DFT results

* C18H14N4O2 (P-1): r2SCAN+rVV10 number of 2p electrons per nitrogen atom in filled states 3.7, band center ε_2p − E$_{VBM}$ of occupied N states -4.54 eV
* Ag$_{2}$Mn$_{2}$GeS$_{6}$ (#12): r2SCAN number of 4d electrons per silver atom in filled states 9.8, band center ε_4d − E$_{VBM}$ of occupied Ag states -3.60 eV, number of 3d electrons per manganese atom in filled states 5.2, band center ε_3d − E$_{VBM}$ of occupied Mn states -3.34 eV, number of 4s electrons per germanium atom in filled states 1.3, band center ε_4s − E$_{VBM}$ of occupied Ge states -9.87 eV
* Fe$_{3}$AsN (#140): r2SCAN number of 3d electrons per iron atom in filled states 6.6, iron 3d band centre (filled states only, Fermi level at zero) -3.13 eV, number of 4s electrons per arsenic atom in filled states 1.7, arsenic 4s band centre (filled states only, Fermi level at zero) -12.20 eV, number of 4p electrons per arsenic atom in filled states 4.0, arsenic 4p band centre (filled states only, Fermi level at zero) -4.54 eV
* YCoP (#109): r2SCAN number of 4d electrons per yttrium atom in filled states 2.2, yttrium 4d band centre (filled states only, Fermi level at zero) -2.84 eV, number of 3d electrons per cobalt atom in filled states 8.0, cobalt 3d band centre (filled states only, Fermi level at zero) -1.69 eV, number of 3p electrons per phosphorus atom in filled states 3.9, phosphorus 3p band centre (filled states only, Fermi level at zero) -4.11 eV
* NdRu₂Ge₂ (I4/mmm): r2SCAN number of 5d electrons per neodymium atom in filled states 2.0, neodymium 5d band centre (filled states only, Fermi level at zero) -2.56 eV, number of 4d electrons per ruthenium atom in filled states 7.5, ruthenium 4d band centre (filled states only, Fermi level at zero) -2.20 eV, number of 4s electrons per germanium atom in filled states 1.3, germanium 4s band centre (filled states only, Fermi level at zero) -9.22 eV
* Pd$_{2}$InSn (#59): r2SCAN number of 5s electrons per tin atom in filled states 1.5, tin 5s band centre (filled states only, Fermi level at zero) -7.36 eV, number of 5p electrons per tin atom in filled states 2.4, tin 5p band centre (filled states only, Fermi level at zero) -3.22 eV
* Y$_{4}$RhIn$_{3}$ (#123): r2SCAN number of 4d electrons per yttrium atom in filled states 2.1, yttrium 4d band centre (filled states only, Fermi level at zero) -2.09 eV, number of 4d electrons per rhodium atom in filled states 8.4, rhodium 4d band centre (filled states only, Fermi level at zero) -2.51 eV, number of 5s electrons per indium atom in filled states 1.2, indium 5s band centre (filled states only, Fermi level at zero) -5.82 eV
* RaNiH4 (Cmcm): r2SCAN number of 3d electrons per nickel atom in filled states 8.9, nickel 3d band centre (filled states only, Fermi level at zero) -2.30 eV, number of 1s electrons per hydrogen atom in filled states 1.3, hydrogen 1s band centre (filled states only, Fermi level at zero) -4.90 eV
* La$_{2}$MnRh$_{4}$As$_{3}$ (#115): r2SCAN number of 5d electrons per lanthanum atom in filled states 2.2, lanthanum 5d band centre (filled states only, Fermi level at zero) -2.84 eV, number of 4f electrons per lanthanum atom in filled states 0.2, lanthanum 4f band centre (filled states only, Fermi level at zero) -2.08 eV, number of 3d electrons per manganese atom in filled states 5.5, manganese 3d band centre (filled states only, Fermi level at zero) -3.15 eV
* AgBi$_{2}$F$_{12}$ (#2): r2SCAN+rVV10 number of 4d electrons per silver atom in filled states 9.2, band center ε_4d − E$_{VBM}$ of occupied Ag states -2.12 eV, number of 6s electrons per bismuth atom in filled states 0.9, band center ε_6s − E$_{VBM}$ of occupied Bi states -8.84 eV, number of 6p electrons per bismuth atom in filled states 0.8, band center ε_6p − E$_{VBM}$ of occupied Bi states -4.23 eV
* SrLa$_{3}$Fe$_{4}$O$_{12}$ (#6): r2SCAN+U number of 2p electrons per oxygen atom in filled states 5.0, oxygen 2p band centre (filled states only, Fermi level at zero) -2.87 eV
* Zr$_{2}$RhGa$_{3}$ (#8): r2SCAN number of 4d electrons per zirconium atom in filled states 3.0, zirconium 4d band centre (filled states only, Fermi level at zero) -2.11 eV, number of 4d electrons per rhodium atom in filled states 8.3, rhodium 4d band centre (filled states only, Fermi level at zero) -2.73 eV, number of 4s electrons per gallium atom in filled states 1.0, gallium 4s band centre (filled states only, Fermi level at zero) -7.10 eV